Calculated properties

r²SCAN predicts that Si on Al's site in RuAl in Pm-3m (CsCl type structure, 108-site supercell) (remark: not checked against measurements) has a site-preference energy vs. Si_Ru, Ru-rich limit of 2.47 eV.